First-principles data

With DFT (LDA), we obtain for Li substituting for Au in Y3Au2Al7 [R-3m] (25% Li) a N(E) within ~0.4 eV of EF of 0.388 states/eV per atom. Calculations on a freestanding sheet of AsSe₂ [C2/m] (1 monolayer) with rVV10 yield an average electron effective mass of 0.34 m_e. With optB88-vdW, we obtain for CaPd₄In₂ [P4₂/mnm] (remark: doubtful: it includes the strain energy of another functional's geometry) an enthalpy of formation of -0.48 eV/atom. With DFT-PBEsol, we obtain for InFeIr₂O₇ [Imma] (remark: not the ground state) an enthalpy of formation of -1.03 eV/atom. With r²SCAN+D3(BJ), we obtain for a freestanding sheet of HfTi₂Se₆ [P3̄1m] (1 monolayer) an E_vac − E_CBM of 5.35 eV. Calculations on TiNiCuZn [F-43m] with DFT (LDA) yield a N(E) within ~0.4 eV of EF of 0.728 states/eV per atom. With r²SCAN+SOC, we obtain for YPd₂Si(100) [Pnma] (10.9 Å thick layer) a N(E) within ~0.2 eV of EF of 0.557 states/eV per atom. Calculations on a mercury dopant on an aluminum site (3-fold site) in LaRhAl₅ [P4/mmm] (1 in every 20 substituted) with DFT-PBEsol (remark: doubtful) yield a ΔE_sub of 0.66 eV. Calculations on a neutral zinc-on-scandium antisite (next to 3 Sc, 1 Y and 12 Zn) in YSc₃Zn₈ [P3m1] (36-atom supercell) with HSE03 yield a N(E) within ~0.4 eV of EF of 0.541 states/eV per atom. With HSEsol, we obtain for the (110) surface of MgScCu2 [Fm-3m] (8.9 Å film) a calculated energy gap of 0.00 eV. With DFT-PBEsol, we obtain for Au₃Mg₄ [Fmmm] a N(E) within ~0.4 eV of EF of 0.316 states/eV per atom. Calculations on CrB-type ScSi(100) (7.9 Å thick layer) with r²SCAN+D3(BJ)-ATM yield an E_surf of 2.17 J/m². With DFT-HSE06, we obtain for K₂AgCoH₆(112̄0) [P3̄m1] (11.2 Å thick layer) an ionization potential of 4.85 eV. With MACE-MPA-0 (machine-learned potential), we obtain for InGa4Sb5 [I-4] an elastic stiffness c44 of 33.78 GPa, a Hill-averaged Poisson ratio of 0.284, an empirically predicted hardness HV of 3.610 GPa, a polycrystalline longitudinal elastic wave velocity vl of 3.841 km s⁻¹, a transverse wave speed cT in a polycrystalline solid of 2.109 km s⁻¹ and a ΘD (elastic) of 222.9 K. With DFT-r2SCAN, we obtain for Zn3Al2Si3N8 [Pm] an enthalpy of formation of -0.74 eV/atom. Calculations on Ca₂PdPtIn [C2] with DFT-PBEsol yield an average volume per atom of 22.2 Å³/atom.